Computed values

At the RPBE on rescaled r²SCAN geometries level, NiAl (nickel monoaluminide) (Pm-3m, no. 221) (remark: not checked against measurements) shows a bulk ballistic conductance per unit area along [1-21] at 300 K of 1.01 ×10¹⁵ S/m².
According to PBEsol on rescaled r²SCAN geometries, Ir (iridium) (Fm-3m, no. 225) (remark: not checked against measurements) has a bulk ballistic conductance per unit area along [011] at 300 K of 2.04 ×10¹⁵ S/m².
At the DFT-r2SCAN level, CoSi (cobalt monosilicide) (P2_13, no. 198) (remark: not checked against measurements) shows a bulk ballistic conductance per unit area along [1-21] at 300 K of 0.0665 ×10¹⁵ S/m².
According to RPBE on rescaled r²SCAN geometries, MoSi2 (moly disilicide) (I4/mmm, no. 139) (remark: not checked against measurements) has a bulk ballistic conductance per unit area along [100] at 300 K of 0.112 ×10¹⁵ S/m².
According to PBEsol on rescaled r²SCAN geometries, RuAl (Pm-3m) (remark: not checked against measurements) has a bulk ballistic conductance per unit area along [001] at 300 K of 1.28 ×10¹⁵ S/m².
According to RPBE on rescaled r²SCAN geometries, AlIr (Pm-3m, no. 221) (remark: not checked against measurements) has a bulk ballistic conductance per unit area along [110] at 300 K of 0.321 ×10¹⁵ S/m².
At the RPBE on rescaled r²SCAN geometries level, NbP (I41md) (remark: not checked against measurements) shows a bulk ballistic conductance per unit area along [110] at 300 K of 0.0684 ×10¹⁵ S/m².
At the PBEsol on rescaled r²SCAN geometries level, TaN (tantalum(III) nitride) (P-6m2, no. 187) (remark: not checked against measurements) shows a bulk ballistic conductance per unit area along [1-210] at 300 K of 0.0464 ×10¹⁵ S/m².
At the PBEsol on rescaled r²SCAN geometries level, AlPt (P2_13, no. 198) (remark: not checked against measurements) shows a bulk ballistic conductance per unit area along [100] at 300 K of 0.209 ×10¹⁵ S/m².
At the RPBE on rescaled r²SCAN geometries level, RhSi (rhodium monosilicide) (P2_13, no. 198) (remark: not checked against measurements) shows a bulk ballistic conductance per unit area along [110] at 300 K of 0.104 ×10¹⁵ S/m².
At the PBEsol on rescaled r²SCAN geometries level, Cu (copper) (Fm-3m, no. 225) (remark: not checked against measurements) shows a bulk ballistic conductance per unit area along [110] at 300 K of 1.18 ×10¹⁵ S/m².
According to RPBE on rescaled r²SCAN geometries, Au (gold) (Fm-3m, no. 225) (remark: not checked against measurements) has a bulk ballistic conductance per unit area along [10-1] at 300 K of 0.873 ×10¹⁵ S/m².
At the RPBE on rescaled PBEsol geometries level, Co (cobalt metal) (Fm-3m, no. 225) (remark: not checked against measurements) shows a bulk ballistic conductance per unit area along [011] at 300 K of 1.59 ×10¹⁵ S/m².
At the DFT-r2SCAN level, Ru (P63/mmc) (remark: not checked against measurements) shows a bulk ballistic conductance per unit area along [1-210] at 300 K of 1.46 ×10¹⁵ S/m².
At the RPBE on rescaled r²SCAN geometries level, NiSi2 (nickel disilicide) (Fm-3m, no. 225) (remark: not checked against measurements) shows a bulk ballistic conductance per unit area along [1-10] at 300 K of 0.595 ×10¹⁵ S/m².
At the PBEsol + non-self-consistent spin-orbit coupling on rescaled r²SCAN geometries level, RuSi (ruthenium monosilicide) (Pm-3m, no. 221) (remark: not checked against measurements) shows a bulk ballistic conductance per unit area along [10-1] at 300 K of 0.431 ×10¹⁵ S/m².
At the PBEsol + non-self-consistent spin-orbit coupling on rescaled r²SCAN geometries level, TaAs (I41md) (remark: not checked against measurements) shows a bulk ballistic conductance per unit area along [010] at 300 K of 0.0330 ×10¹⁵ S/m².
According to DFT-r2SCAN, Os (osmium) (P6_3/mmc, no. 194) (remark: not checked against measurements) has a bulk ballistic conductance per unit area along [1-210] at 300 K of 1.17 ×10¹⁵ S/m².
At the PBEsol on rescaled r²SCAN geometries level, RhAl (rhodium aluminide) (Pm-3m, no. 221) (remark: not checked against measurements) shows a bulk ballistic conductance per unit area along [001] at 300 K of 0.482 ×10¹⁵ S/m².
According to RPBE on rescaled r²SCAN geometries, ZrN (zirconium(III) nitride) (Fm-3m, no. 225) (remark: not checked against measurements) has a bulk ballistic conductance per unit area along [111] at 300 K of 1.15 ×10¹⁵ S/m².
According to RPBE on rescaled r²SCAN geometries, IrSi (iridium monosilicide) (Pnma, no. 62) (remark: not checked against measurements) has a bulk ballistic conductance per unit area along [010] at 300 K of 0.676 ×10¹⁵ S/m².
At the RPBE on rescaled PBEsol geometries level, CoAl (cobalt monoaluminide) (Pm-3m, no. 221) (remark: not checked against measurements) shows a bulk ballistic conductance per unit area along [10-1] at 300 K of 0.419 ×10¹⁵ S/m².
At the PBEsol on rescaled r²SCAN geometries level, Pd2Si (dipalladium silicide) (P-62m, no. 189) (remark: not checked against measurements) shows a bulk ballistic conductance per unit area along [1-210] at 300 K of 0.353 ×10¹⁵ S/m².
According to RPBE on rescaled r²SCAN geometries, Ta (elemental tantalum) (Im-3m, no. 229) (remark: not checked against measurements) has a bulk ballistic conductance per unit area along [001] at 300 K of 1.74 ×10¹⁵ S/m².
According to DFT-r2SCAN, NbAs (I41md) (remark: not checked against measurements) has a bulk ballistic conductance per unit area along [1-10] at 300 K of 0.0562 ×10¹⁵ S/m².
At the DFT-r2SCAN level, WSi2 (tungsten silicide) (I4/mmm, no. 139) (remark: not checked against measurements) shows a bulk ballistic conductance per unit area along [010] at 300 K of 0.129 ×10¹⁵ S/m².
At the DFT-r2SCAN level, NbSi2 (niobium disilicide) (P6_222, no. 180) (remark: not checked against measurements) shows a bulk ballistic conductance per unit area along [0001] at 300 K of 0.338 ×10¹⁵ S/m².
According to RPBE on rescaled r²SCAN geometries, MoP (P-6m2) (remark: not checked against measurements) has a bulk ballistic conductance per unit area along [11-20] at 300 K of 0.604 ×10¹⁵ S/m².
According to RPBE on rescaled r²SCAN geometries, TiAl (titanium monoaluminide) (P4/mmm, no. 123) (Miller indices based on the 4-atom cell) (remark: not checked against measurements) has a bulk ballistic conductance per unit area along [110] at 300 K of 0.842 ×10¹⁵ S/m².
According to DFT-r2SCAN, Nb (columbium) (Im-3m, no. 229) (remark: not checked against measurements) has a bulk ballistic conductance per unit area along [100] at 300 K of 1.91 ×10¹⁵ S/m².
At the RPBE on rescaled r²SCAN geometries level, Mo2N (dimolybdenum nitride) (I4_1/amd, no. 141) (remark: not checked against measurements) shows a bulk ballistic conductance per unit area along [010] at 300 K of 0.923 ×10¹⁵ S/m².
At the DFT-r2SCAN level, VSi2 (vanadium disilicide) (P6_222, no. 180) (remark: not checked against measurements) shows a bulk ballistic conductance per unit area along [2-1-10] at 300 K of 0.408 ×10¹⁵ S/m².